| Crystal | Symmetry | System | Theory | Energy relative to the Fm-3m order [meV/atom] |
|---|---|---|---|---|
| ScPb2SbO6 | P4/mmm | P4/mmm order with 67% unlike pairs | PBE | 38.69 |